Simulation summary

When monoclinic Y2MnCrO6 [No. 14] is calculated with r²SCAN+U, the mean atomic volume is 11.1 Å³/atom.
When cubic U2CoOs [No. 198] is calculated with r²SCAN, the mean atomic volume is 16.6 Å³/atom.
When tetragonal CaFe2Se4 [No. 125] is calculated with r²SCAN, the mean atomic volume is 24.5 Å³/atom.
When tetragonal KIr4ZnGaP2 [No. 123] (non-spin-polarized) is calculated with r²SCAN, the mean atomic volume is 17.4 Å³/atom.
When orthorhombic AlCr2AsO8 [No. 44] is calculated with r²SCAN, the mean atomic volume is 9.2 Å³/atom.
When LiZrPtZn [F-43m] is calculated with r²SCAN, the mean atomic volume is 15.8 Å³/atom.
When hexagonal TbZnSn [No. 186] is calculated with r²SCAN, the mean atomic volume is 23.3 Å³/atom.
We ran HSEsol on trigonal MgTiS2Cl2 [No. 164] and found that its mean atomic volume is 21.6 Å³/atom.
When tetragonal Tl2WO4 [No. 139] is calculated with HSE, the mean atomic volume is 17.4 Å³/atom.
When orthorhombic CsMnCu3As2 [No. 62] is calculated with r²SCAN+rVV10, the mean atomic volume is 19.8 Å³/atom.
When monoclinic PtI8 [No. 12] is calculated with r²SCAN+D4, the mean atomic volume is 41.9 Å³/atom.
When orthorhombic YNiSnH [No. 62] is calculated with GGA-PBE, the mean atomic volume is 15.7 Å³/atom.